CsB2NbO6 [R-3m]; N12 (remark: doubtful); average electron effective mass: 1.11 m_0
Sn2Sb2Te5 [P-3m1, no. 164]; rVV10 (remark: without LO-TO splitting); highest optical phonon frequency at Γ: 148 1/cm
Pt2Mo-type VNi2 [Immm], -2.4% biaxial strain in the (001) plane, other dimensions held; DFT (r2SCAN); mean nearest-neighbor separation: 2.443 Å; minimum first-shell distance around Ni: 2.443 Å; longest Ni bond length in the first coordination shell: 2.530 Å
In2Ti2O7 (indium titanium oxide) [C2/m, no. 12], -2% (001) biaxial strain; hybrid DFT (HSE06); longest O bond length in the first coordination shell: 1.882 Å; strain perpendicular to the (001) plane: 2.217 %